Calculated properties

With HSE, we obtain for In2BiSb [P-4m2] a highest Γ-point phonon frequency of the simulation cell of 168.5 cm^-1 and an enthalpy of mixing ΔH_mix from the F-43m end members InSb and InBi of 5.259 meV/atom.
Calculations on Cd3ZnO4 [R3m] with r²SCAN yield a ΔEf of -1.24 eV/atom.
Calculations on Sr2HgP2 [I4/mmm] with GGA-PBEsol (remark: without LO-TO splitting) yield a top zone-centre optical mode of 347 cm^-1.
With HSE, we obtain for Ti2Ru3IrAl2 [P4/mmm] a ΔEf of -1.07 eV/atom.
With PET-MAD-S 1.6 (machine-learned potential), we obtain for In3NPSb [P3m1] a G_VRH of 22.34 GPa, an E_VRH of 59.95 GPa, a stiffness matrix element C11 of 88.26 GPa, a stiffness matrix element C12 of 47.08 GPa, a stiffness matrix element C13 of 43.55 GPa and a stiffness matrix element C33 of 129.5 GPa.
Calculations on Cs2TeCl4I2 [I4/mmm] with GGA-PBEsol yield a directional harmonic mean hole mass ⟨1/mh*⟩⁻¹ of 2.358 m₀, a G_VRH of 5.01 GPa, an E_VRH of 13.06 GPa, a stiffness matrix element C11 of 19.12 GPa, a stiffness matrix element C12 of 7.29 GPa and a stiffness matrix element C13 of 9.06 GPa.
Calculations on stannite CuZn2InS4 (uniaxial strain ε = +2.4% along [110]) with GGA-PBEsol yield a min. optical phonon freq. at Γ (imag. as negative) of 81.47 cm^-1.
Calculations on gamma′-Ni3Ga with HSEsol yield an electronic density of states near the Fermi level (within about 0.4 eV) of 0.251 states/eV per atom, a spin polarisation in the vicinity of the Fermi level of -10.55 % and a max. atomic spin moment ms of 0.489 μ_B.
With r²SCAN, we obtain for Ba3Ga2O6 [I4/mmm] a me* of 0.39 m₀.
With GGA-PBEsol, we obtain for CsYO2 [R-3m] a ΔEf of -2.76 eV/atom.
With r²SCAN, we obtain for BaSr2Cu [P4mm] (remark: doubtful) a mean magnitude of the group velocity on the Fermi surface of 2.813 10⁵ m/s.
Calculations on SrIn5 [P6/mmm] (+3.38% shear strain between [11-20] and [0001]) with OFR2 yield an electronic density of states near the Fermi level (within about 0.2 eV) of 0.489 states/eV per atom, a strain energy of 1.856 meV/atom and a stress in shear of 0.645 GPa.